Computed values

[MACE-MPA-0 (machine-learned potential)] Ge2Sb2Se5 (P-3m1, #164), P-3m1 ordered phase, 14% dissimilar pairs (remark: doubtful: it includes the strain energy of another functional's geometry): energy per atom referenced to the P-3m1-ordered phase with 29% unlike pairs = 18.11 meV atom⁻¹